DFT results

| Formula | Space group | System | Functional | Result |
|---|---|---|---|---|
| CdHgO2 | P4/mmm | 3 + 3 superlattice | GGA-PBEsol | density 10.58 g/cm³; mean distance to the nearest neighbour 2.346 Å; lattice constant a 3.340 Å; lattice constant c 14.56 Å; mean distance from Cd to its 6 nearest neighbours 2.358 Å; mean distance from Hg to its 6 nearest neighbours 2.410 Å |
| Al1 In1 O3 | P6₃/mmc | - | GGA-PBEsol | density 5.757 g/cm³; mean distance to the nearest neighbour 1.943 Å; lattice constant a 3.258 Å; lattice constant c 11.91 Å; mean distance from Al to its 5 nearest neighbours 1.885 Å |
| In3GaTe2SeS | P3m1 | 3 + 3 superlattice | r2SCAN+D3(BJ) | density 5.302 g/cm³; mean distance to the nearest neighbour 2.657 Å; lattice constant a 4.067 Å; lattice constant c 51.18 Å; mean distance from Se to its 3 nearest neighbours 2.596 Å; mean distance from S to its 3 nearest neighbours 2.549 Å |
| Au1 Cu2 | P3̄m1 | - | GGA-PBEsol | density 13.19 g/cm³; mean distance to the nearest neighbour 2.551 Å; lattice constant a 2.736 Å; lattice constant c 6.293 Å; mean distance from Cu to its 12 nearest neighbours 2.663 Å |